Calculated properties

Within DFT (r2SCAN), La-doped wurtzite Al0.67Sc0.33N with La on 8.33% of cation sites ((0001) film at -1% biaxial strain, one quasi-random Al28Sc16La4N48 cell, single domain) (remark: not checked against measurements) is found to have a C11 of 260 GPa, a C12 of 141 GPa, a C13 of 119 GPa, a C33 of 228 GPa and a C44 of 75 GPa.
An O atom (bonded to 1 In and 2 Ga; 3.41 Å from the defect) at interstitial H (charge -1; as a hydroxyl; nearest metals Ga at 2.5 Å, Ga at 2.6 Å, Zn at 2.6 Å, In at 2.8 Å and Ga at 2.8 Å) in amorphous In-Ga-Zn oxide (In:Ga:Zn = 1:2:1) was studied in DFT (r2SCAN) (remark: such values missed their lab check; a learned potential made the glass; it may ionize in a larger cell; metals trap two of the electrons, and in HSE06 such forms are almost never as stable as charge +1), where its C_Q(¹⁷O) equals -3.92 MHz and its electric field gradient asymmetry parameter equals 0.29.
Sb on Si's site in zinc-blende GeSi (F-43m) (ordered model, charge +1, no free-carrier scattering, 1e20 defects/cm³, 300 K, relaxation-time approximation) was studied in r2SCAN + T-matrix and Boltzmann transport (remark: this method missed its lab check on dopants that give free carriers; the real, disordered material conducts heat much less well), where its 50% accumulation frequency of the lattice thermal conductivity equals 1.6 THz and its phonon mean-free-path threshold below which 50% of heat conduction occurs equals 440 nm.
An O atom (neighbours Ga at 1.94 Å (which has 5 O), Zn at 2.02 Å (4 O), In at 2.11 Å (5 O), Zn at 2.27 Å (5 O)) in underdense amorphous InGaZnO4 of density 5.53 g/cm³ (defect-free, quenched sample 4, 1 eV broadening, energy scale calibrated to ZnO's measured peak) was studied in r2SCAN with a full core hole (remark: not checked against measurements; a learned potential made the glass), where its O K-edge XAS peak cross-section (1st of 3 peaks) equals 0.86 Mb, its O K-edge XANES peak height (absolute cross section, 2nd of 3 peaks) equals 0.94 Mb and its absolute height of the 3rd of 3 oxygen K-edge absorption peaks equals 0.48 Mb.
Within scalar-relativistic r2SCAN, a two-atom system of uncharged Mo and Cs in free space (lowest electronic state found, spin-unrestricted) is found to have a number of excess majority-spin electrons at a distance of 0.35 Å of 1, a number of excess majority-spin electrons at a distance of 0.4 Å of 3, a number of excess majority-spin electrons at a distance of 0.45 Å of 3, a number of excess majority-spin electrons at a distance of 0.5 Å of 3, a number of excess majority-spin electrons at a distance of 0.6 Å of 1 and a number of excess majority-spin electrons at a distance of 0.7 Å of 3.
Vanadium substituting for Al in wurtzite AlN (P63mc) (charge +2) was studied in hybrid DFT (HSE06), where its separation between the vanadium atom and each of its 4 nearest nitrogen atoms equals 1.82 Å and its longitudinal force constant Φ_L(V–N) for the 4 N atoms nearest to V equals 16.0 eV/Å².
Within r2SCAN on r2SCAN+rVV10 geometries, an N atom (bonded to 2 C and Si, and to Rh of the surface) of intact adsorbed SiMe3(NMe2) on clean Rh(111) (coverage 1.01 per nm²) is found to have a ground-state QTAIM charge of N of -1.38 e, a Bader charge on N in the core-hole state, including the charge of the hole of -1.28 e and a ΔN_Bader of the adsorbate (core-hole state minus ground state, overestimates charge transfer) of 0.47.
The model's 15 Hf atoms bonded to six O in the amorphous HfO2 in a stack of Al-doped HfO2/SiO2 bilayer on the Si(001) substrate was studied in PBEsol on HSE06 geometries (remark: atoms' shifts narrowly missed their lab check; one small model of the interface; the frozen core made Hf's shifts 21% too large in test molecules), where its average initial-state binding-energy shift ΔE_B of the Hf 4f level from its mean in the interior of the amorphous HfO2 equals -0.04 eV, its minimum Hf 4f binding energy shift without final-state screening, measured from the average line inside the amorphous HfO2 equals -0.50 eV and its maximum Hf 4f binding-energy shift in the initial-state approximation, referenced to the mean in the amorphous HfO2 interior equals 0.31 eV.
The reaction BuSH → SBu* + H* (by S-H scission, opening one of the surface's Si-O bonds; BuSH = butanethiol) on alpha-cristobalite SiO2(101) with 4.9 surface hydroxyls per nm² present as single silanols (1.63 nm² cell) was studied in r2SCAN+rVV10, where its Bader charge of the reacting Si atom at the transition state equals 3.25 e, its Bader charge of the reacting O atom at the transition state equals -1.55 e, its Bader charge of the reacting S atom at the transition state equals -0.62 e and its Bader charge of the reacting H atom at the transition state equals 0.54 e.
Within r2SCAN+rVV10, polar o-Hf0.5Zr0.5O2 with 18.8% of the cations replaced by Bi and 4.69% of the O sites left vacant as compensation (stress-free, one quasi-random Hf13Zr13Bi6O61 cell) is found to have a ⟨ε^S⟩, static relative permittivity of 28.5, an ε_11^S (static, a = long axis) of 26.5, a static relative permittivity ε_r along the b axis at constant strain of 28.7 and a static dielectric constant parallel to the polarization axis c at constant strain of 30.4.
Within rev-vdW-DF2//r2SCAN+rVV10, a full inhibitor layer of (diethylamino)trimethylsilane (bound by SiMe3(NEt2) → SiC7H18N* + ½ H2) on clean W(110) (1.48 nm² cell, 2.0 molecules per nm²) (remark: r2SCAN+rVV10 missed its lab check on layers' densities and losses) is found to have an average reaction energy per molecule of -1.09 eV and a ΔE_r of re-attaching the weakest-held molecule of -1.00 eV.
Ta substituting for Hf in monoclinic HfO2 (P21/c) (charge 0, spin 1/2, about C1 symmetry, nucleus: Ta with 7 O at 2.01 to 2.22 Å, part of the defect and with the most spin) was studied in hybrid DFT (HSE06) (remark: transition-metal guests' couplings missed their lab check; much of the isotropic part may be the PAW potential's error; the PAW potential made test molecules' isotropic parts too large; the orbital term is left out, and may be large; the isotropic part lacks core polarization; in a test radical the isotropic part was over 25% off the all-electron value), where its isotropic hyperfine coupling constant of ¹⁸¹Ta equals -469 MHz.
Within rev-vdW-DF2//r2SCAN+rVV10, the reaction [C6H6N]* + MoO2Cl2 → Cl* + [C6H6N]MoO2Cl at a full inhibitor layer of aniline (bound by aniline → C6H6N* + ½ H2; 4.5 per nm²) on bare TiN(100) surface (1.78 nm² cell) (remark: not checked against measurements) is found to have a ΔE, separated reactants → separated products of -0.06 eV.
The initial uptake of MoOCl4 after the inhibitor butanethiol (100 Pa; a layer with a one-molecule gap in each cell wherever it stays) on bare TiN(100) against amorphous SiO2 terminated by 4.1 OH per nm² (precursor at 10 Pa) was studied in transition-state theory on rev-vdW-DF2//r2SCAN+rVV10 (no better than guessing on published processes) (remark: this method missed its lab check on sticking probabilities; first steps on ideal surfaces, not a film's selectivity; one patch of a glass that a learned potential made; the limits are for a further step that takes 1 s or no time; the slab has a lower form; this approach missed its lab check on selectivity; uptake on TiN(100) is rough), where its log₁₀ of uptake rate on TiN(100) over SiO2 (lower limit, 250 °C) equals -3.7, its log₁₀ of uptake rate on TiN(100) over SiO2 (lower limit, 400 °C) equals -5.9, its log₁₀ of uptake rate on TiN(100) over SiO2 (lower limit, 550 °C) equals -7.3, its upper limit of the common logarithm of the ratio of the uptake rate on the (100) surface of TiN to that on SiO2 at 250 °C equals 2.1, its upper limit of the common logarithm of the ratio of the uptake rate on the (100) surface of TiN to that on SiO2 at 400 °C equals 1.7 and its upper limit of the common logarithm of the ratio of the uptake rate on the (100) surface of TiN to that on SiO2 at 550 °C equals 1.3.
BH overlayer on Ir(111) (1.03 nm² cell) was studied in RPBE//rev-vdW-DF2, where its average formation energy per adsorbate at a coverage of 15.5 nm⁻², relative to gas-phase BH3 and H2 equals -1.66 eV, its average formation energy per adsorbate at a coverage of 17.4 nm⁻², relative to gas-phase BH3 and H2 equals -1.44 eV, its average formation energy per adsorbate at a coverage of 21.3 nm⁻², relative to gas-phase BH3 and H2 equals -1.12 eV and its average formation energy per adsorbate at a coverage of 23.3 nm⁻², relative to gas-phase BH3 and H2 equals -0.95 eV.
Within r2SCAN (VASP), C on Ge's site at the intrinsic stacking fault on (111) in Ge (Fd-3m) (charge 0, relative to its site in the bulk) (remark: not checked against measurements) is found to have a site energy at 0.4 Å from the fault center (hexagonal stacking) of 0.039 eV, a site energy at 2.9 Å from the fault center (hexagonal stacking) of 0.062 eV, a site energy at 3.7 Å from the fault center (cubic stacking) of -0.007 eV and a site energy at 10.3 Å from the fault center (cubic stacking) of 0.002 eV.